- Si–C bond breaking by HF₂⁻ ions in aqueous solution for Si(OH)₃–CF₃, a cluster model of an unexposed or plasma-treated low-k dielectric film, 1 M etchant, 3 more waters treated explicitly, associative channel: ωB97M-V/SMD//B3LYP-D4 (remark: this method missed its lab check) E_elec(RC) rel. to isolated reactants -67.1 kJ/mol, electronic energy of the first transition structure (Si–F formation accompanied by H transfer) measured from the reactants at infinite separation -51.4 kJ/mol, relative electronic energy of the adduct intermediate (separated reactants set to zero) -92.0 kJ/mol, E_elec(TS2, Si–C breaking and H transfer) − E_elec(separated reactants) -6.5 kJ/mol, electronic energy of the product complex relative to the isolated reactants -185.4 kJ/mol
- aqueous cleavage of the Si-O bond of Si(OH)-O at a corner of the cage Si4O6, whose other corners bear H (a cluster model of SiO2) by water (helped by H3PO4), 1 M etchant, 3 more waters treated explicitly, associative channel: ωB97M-V/SMD//B3LYP-D4 (remark: this method missed its lab check) E_elec(RC) rel. to isolated reactants -39.3 kJ/mol, electronic energy of TS1 (Si–O bond formation) relative to the isolated reactants -22.3 kJ/mol, relative electronic energy of the adduct intermediate (separated reactants set to zero) -34.0 kJ/mol, electronic energy of the second transition state (Si–O bond breaking with 2 hydrogen transfers) with respect to the isolated reactants 4.4 kJ/mol, electronic energy of the product complex relative to the isolated reactants -100.0 kJ/mol
- the aqueous cleavage of the Ge-Si bond of GeH2-Si on an edge of a ten-atom cage cut from silicon and capped with H, as on a (100) face, with Si elsewhere (a cluster model of SiGe) by F⁻, 3 further explicit waters, etchant at 1 mol/L, direct path with no adduct: ωB97M-V/SMD//B3LYP-D4 (remark: this method missed its lab check) E_elec(RC) rel. to isolated reactants -27.0 kJ/mol, electronic energy of the first transition state relative to the separated reactants (Ge-F forms, Ge-O forms and Ge-Si breaks) 94.7 kJ/mol, ΔE_elec of the intermediate (bond ruptured, new substituent on the central atom) relative to infinitely separated reactants 79.9 kJ/mol, E_elec(TS2, Ge–F breaking and H transfer) − E_elec(separated reactants) 107.9 kJ/mol, electronic energy of the product complex relative to the isolated reactants 14.4 kJ/mol
- HF attack with Si–N bond breaking at the SiF₂-NH site of a SiF₂NH(SiH₂NH)₃ ring cluster representing silicon nitride in aqueous medium, 1 M etchant, 3 more waters treated explicitly, associative channel: ωB97M-V/SMD//B3LYP-D4 (remark: this method missed its lab check) E_elec(RC) rel. to isolated reactants -30.2 kJ/mol, electronic energy of the first transition structure (Si–F formation accompanied by H transfer) measured from the reactants at infinite separation -18.7 kJ/mol, electronic energy of INT1 (adduct) relative to the isolated reactants -77.8 kJ/mol, electronic energy of the hydrogen-transfer transition state (TS2) referenced to the infinitely separated reactants -55.4 kJ/mol, relative electronic energy of the second intermediate (adduct, separated reactants set to zero) -81.7 kJ/mol, electronic energy change from the separated reactants to the third transition state, in which a new Si–O bond is formed -56.6 kJ/mol
- Si-N cleavage by F⁻(aq) + NH₄⁺(aq) in Si(NHSiH₃)₂(NH₂)-NHSiH₃ (SiN cluster model), associative reaction path, 1 M etchant as a preformed complex, 3 added explicit waters: ωB97M-V/SMD//B3LYP-D4 (remark: this method missed its lab check) E_elec(RC) rel. to isolated reactants -41.0 kJ/mol, electronic energy of TS1 (Si–F bond formation) relative to the isolated reactants -18.7 kJ/mol, electronic energy of INT1 (adduct) relative to the isolated reactants -86.3 kJ/mol, electronic energy of the hydrogen-transfer transition state (TS2) referenced to the infinitely separated reactants -33.7 kJ/mol, relative electronic energy of the second intermediate (adduct, separated reactants set to zero) -38.5 kJ/mol, electronic energy of the third transition state (hydrogen transfer) with respect to the separated reactants -20.1 kJ/mol
- aqueous cleavage of the Si-N bond of the silicon-rich nitride cluster model Si(SiH₃)₃-NHSiH₃ by H₃PO₄, direct mechanism with no adduct intermediate, 3 additional explicit waters, etchant concentration 1 mol/L: ωB97M-V/SMD//B3LYP-D4 (remark: this method missed its lab check) E_elec(RC) rel. to isolated reactants -38.0 kJ/mol, electronic energy of the product complex relative to the isolated reactants -94.8 kJ/mol
- cleavage of the Si–O bond by H₃PO₄ in water for the SiH₂(GeH₃)-OH cluster model of SiGe, direct mechanism with no adduct intermediate, 3 additional explicit waters, etchant concentration 1 mol/L: ωB97M-V/SMD//B3LYP-D4 (remark: this method missed its lab check) E_elec(RC) rel. to isolated reactants -38.5 kJ/mol, electronic energy of the transition state relative to the separated reactants (Si-O forms, Si-O breaks and 3 H transfers) 13.6 kJ/mol, electronic energy of the product complex relative to the isolated reactants -51.4 kJ/mol
- Si–N bond cleavage in Si(CH₃)(OH)₂-NHSiH₃ (SiCN cluster model) by two HF molecules in aqueous solution, associative reaction path, 1 M etchant as a preformed complex, 3 added explicit waters: ωB97M-V/SMD//B3LYP-D4 (remark: this method missed its lab check) E_elec(RC) rel. to isolated reactants -53.9 kJ/mol, electronic energy of TS1 (Si–F bond formation) relative to the isolated reactants -28.5 kJ/mol, relative electronic energy of the adduct intermediate (separated reactants set to zero) -80.1 kJ/mol, electronic energy of TS2 (Si-N bond cleavage) relative to the separated reactants -70.7 kJ/mol, electronic energy of the product complex relative to the isolated reactants -115.5 kJ/mol
- Ge-H cleavage, GeH₂(GeH₃)-H cluster for Ge, HF₂⁻ with NH₄⁺, aqueous, 3 additional explicit water molecules, 1 M preassociated etchant, direct pathway without adduct formation: ωB97M-V/SMD//B3LYP-D4 (remark: this method missed its lab check) E_elec(RC) rel. to isolated reactants -24.8 kJ/mol, electronic energy of the transition state relative to the separated reactants (Ge-F forms, Ge-H breaks and H transfer) 80.4 kJ/mol, electronic energy of the product complex relative to the isolated reactants -18.2 kJ/mol
- aqueous Ge(SiH₃)(OH)₂-SiH₃ + OH⁻ reaction (Ge–Si cleavage, SiGe cluster model), microsolvated with 1 extra H2O, 1 mol·L⁻¹ etchant, associative (via adduct): ωB97M-V/SMD//B3LYP-D4 (remark: this method missed its lab check; with so few waters the separated reactants lie too high, so the etchant seems too reactive) E_elec(RC) rel. to isolated reactants -55.9 kJ/mol, electronic energy of the first transition structure (Ge–O formation accompanied by H transfer) measured from the reactants at infinite separation -37.0 kJ/mol, electronic energy of INT1 (adduct) relative to the isolated reactants -54.2 kJ/mol, electronic energy of TS2 (Ge-Si bond cleavage) relative to the separated reactants -1.9 kJ/mol, electronic energy of the bond-cleaved second intermediate (new substituent at the center) measured from the reactants at infinite separation -13.6 kJ/mol, electronic energy of the third transition state (hydrogen transfer) with respect to the separated reactants 16.4 kJ/mol
- the aqueous cleavage of the Si-B bond of SiF3-BH3⁻ (a cluster model of boron-doped silicon) by F⁻, 3 further explicit waters, etchant at 1 mol/L, associative path: ωB97M-V/SMD//B3LYP-D4 (remark: this method missed its lab check; continuum solvation is poor at so high a charge) E_elec(RC) rel. to isolated reactants -19.1 kJ/mol, electronic energy of the first transition structure (Si–O formation accompanied by H transfer) measured from the reactants at infinite separation 35.7 kJ/mol, electronic energy of INT1 (adduct) relative to the isolated reactants 17.2 kJ/mol, electronic energy of the hydrogen-transfer transition state (TS2) referenced to the infinitely separated reactants 72.9 kJ/mol, relative electronic energy of the second intermediate (adduct, separated reactants set to zero) -51.2 kJ/mol, electronic energy of the third transition state relative to the separated reactants (Si-F forms and Si-B breaks) 2.1 kJ/mol
- the aqueous cleavage of the Si-N bond of Si(CH3)(NH2)2-NHSiH3 (a cluster model of SiCN) by HF with HCl, 3 further explicit waters, etchant at 1 mol/L, its parts already together, associative path: ωB97M-V/SMD//B3LYP-D4 (remark: this method missed its lab check) E_elec(RC) rel. to isolated reactants -117.0 kJ/mol, electronic energy of TS1 (Si–F bond formation) relative to the isolated reactants -107.2 kJ/mol, electronic energy of INT1 (adduct) relative to the isolated reactants -187.7 kJ/mol, ΔE_elec of transition state TS2 (2-fold H transfer) vs. separated reactants -135.8 kJ/mol, relative electronic energy of the second intermediate (adduct, separated reactants set to zero) -136.0 kJ/mol, electronic energy of the third transition state (hydrogen transfer) with respect to the separated reactants -133.6 kJ/mol